DFT results

vdW-DF-cx run on t-Se, +1.6% biaxial strain parallel to (10-10), zero out-of-plane strain finished: strain energy = 3.498 meV atom⁻¹, half-trace of the in-plane stress tensor (compression negative) = 1.487 GPa
optB88-vdW run on HfSSe (P3m1), ε_biax = -1.2% in the (0001) plane finished: atomic volume = 23.5 Å3/atom
TPSS run on TaSiC2 (P63mc), +4.5% uniaxial strain along [1-100] finished: density of states N(E) averaged over approximately E_F ± 0.2 eV = 0.347 states/eV per atom
GGA-PBEsol run on ZrHfCs4I12 (R-3m), +2% biaxial strain parallel to (10-10), zero out-of-plane strain finished: average nearest-neighbor distance ⟨d_NN⟩ = 3.121 Å, minimum first-shell distance around I = 2.831 Å, first-shell I bond distance (max.) = 2.853 Å